Simulation summary

pristine Fe(100), recoil ejection of Fe from the surface, kick along the outward normal to the Fe atom, which has 9 Fe-Fe bonds to the surface and is outermost, 0.65 nm² cell at 0 K, one trajectory after a recoil of 5.865 eV / r²SCAN molecular dynamics / kinetic energy of the Fe along the normal (at 137.11 fs) 0.56 eV / kinetic energy of the Fe along the normal (at 170.74 fs) 0.44 eV